Computed values

MACE-MPA-0 (machine-learned potential) gives YIrCoO<sub>6</sub> (P312) (remark: not the ground state) a K<sub>0</sub> of 136 GPa.
MACE-MPA-0 (machine-learned potential) gives Cu<sub>2</sub>TaNbO<sub>6</sub> (C2/m) a K<sub>0</sub> of 57 GPa.
PBEsol predicts that AgCu<sub>2</sub>In (Ama2) has a K<sub>0</sub> of 118 GPa.
HSE06 gives PdAgC<sub>2</sub> (R-3m) a K<sub>0</sub> of 161 GPa.
PBEsol gives ordered BaS<sub>0.25</sub>Se<sub>0.75</sub> (Pmmm) a K<sub>0</sub> of 42 GPa.
SevenNet-0 (machine-learned potential) gives Mg<sub>5</sub>InSi (P4/mmm) a K<sub>0</sub> of 41 GPa.
PBEsol predicts that Na<sub>2</sub>HfF<sub>6</sub> (P-62m) has a K<sub>0</sub> of 65 GPa.
PET-OMat-S (machine-learned potential) gives CaAuZn2Ge (I4mm) a K<sub>0</sub> of 67 GPa.
LDA predicts that Ga<sub>2</sub>AlBN<sub>4</sub> (P-42m) has a K<sub>0</sub> of 239 GPa.
PET-OMat-S (machine-learned potential) gives ordered Cd<sub>0.2</sub>Hg<sub>0.8</sub>Se (Imm2) a K<sub>0</sub> of 41 GPa.
MACE-MPA-0 (machine-learned potential) gives TaRhCoMn (I-4m2) a K<sub>0</sub> of 170 GPa.
PBEsol gives BeZnPbTe<sub>3</sub> (Cc) a K<sub>0</sub> of 34 GPa.
PBEsol gives BaCa3Se4 (P63/mmc) a K<sub>0</sub> of 48 GPa.
PBEsol gives CaInCl<sub>3</sub> (Cmcm) a K<sub>0</sub> of 23 GPa.
PBEsol predicts that Fe<sub>8</sub>Ga (I4/mmm) has a K<sub>0</sub> of 189 GPa.
PET-OMat-S (machine-learned potential) gives Cs<sub>2</sub>SnH<sub>6</sub> (Fm-3m) a K<sub>0</sub> of 11 GPa.